{"formula": "wurtzite LiF", "sg": "No. 186", "xc": "HSE06", "theoretical direct band gap [eV]": 9.949, "expt.": "LiF (Fm-3m): band gap = 13.6 eV (direct, at zone centre)"}